Computed values

| Crystal | Symmetry | Case | Theory | Remark | Result |
|---|---|---|---|---|---|
| diamond cubic silicon | Fd-3m | oxygen at an interstitial site complexed with substitutional nitrogen, charge 0, spin 1/2, about C1 symmetry, nucleus: Si with 4 Si at 2.35 to 2.36 Å, 3.72 Å from the atom with the most spin | PBEsol on HSE06 geometries | - | spin-up minus spin-down electron count in the atom's Voronoi cell 0.035 electrons |
| beta-silicon carbide | - | chlorine on the carbon site, 3C polytype, charge +2, spin 1/2, about Td symmetry, nucleus: Si with 4 C at 1.87 to 1.90 Å, 3.13 Å from the atom with the most spin, mean of 12 alike | hybrid DFT (HSE06) | the cell is far too small for this state | spin-up minus spin-down electron count in the atom's Voronoi cell 0.011 electrons; net p-electron spin within the atom's projector augmented-wave sphere 0.002 electrons; d contribution to the site's PAW-sphere spin magnetisation 0.001 electrons |